formula; space group; functional; bulk modulus K [GPa]
Cu2CdI4; I-42m; GGA-PBEsol; 21